Task: estimate the r²SCAN result for BaPdSb2 (Cmcm).
Answer: λ 0.37, share of the total EPC constant due to the three lowest-frequency phonon branches 22 %, superconducting transition temperature 0.00 K, superconducting Tc from anisotropic theory 0.11 K, phonon-enhanced Sommerfeld coefficient 3.6 mJ/(K² mol of formula units) and spin-summed density of states at the Fermi energy 0.28 per eV per atom